Calculated properties

crystal, system, method, remark, standard deviation of the defect formation energy across sites (q = -1) [eV]
fluorine interstitial in melt-quenched amorphous InGaZnO4 (3 K/ps), "Fermi level at the conduction band edge, relative to ½F2", HSE06, a learned potential made the glass; not checked against measurements, 0.21